DFT results

Formula; Space group; Theory; Remark; Result
O7P2VZn; #2; r2SCAN+U; -; "formation energy relative to the convex hull 48 meV atom⁻¹; mass density 3.94 g/cc"
LaMnInSe3 (lanthanum manganese indium selenide); #11; r2SCAN+rVV10; -; "formation energy relative to the convex hull 65 meV atom⁻¹; E_coh 4.41 eV/atom; mass density 5.49 g/cc"
BaFe2I8 (barium iron iodide); #12; r2SCAN+U+rVV10; -; "formation energy relative to the convex hull 110 meV atom⁻¹; mass density 4.37 g/cc; formation energy E_f calculated with spin–orbit coupling (SOC) -0.686 eV/atom"
Rb2Sm2ZrSe6 (rubidium samarium zirconium selenide); #12; r2SCAN+rVV10; 4f levels left out; "formation energy relative to the convex hull 13 meV atom⁻¹; mass density 4.87 g/cc"